Simulation summary

| Crystal | Symmetry | Case | Method | Remark | Isotropic ²⁵Mg hyperfine coupling a [MHz] | Axial ²⁵Mg hyperfine coupling b (A∥ = a + 2b) [MHz] |
|---|---|---|---|---|---|---|
| cubic MgO | Fm-3m, #225 | complex formed by a N dopant on an O site and an interstitial H atom, charge -1, spin 1/2, about Cs symmetry, nucleus: Mg with 1 H at 1.87 Å and 6 O at 2.07 to 2.19 Å, 1.87 Å from the atom with the most spin | r2SCAN on HSE06 geometries | this charge is never the stable one; the isotropic part lacks core polarization | 1.70 | -0.69 |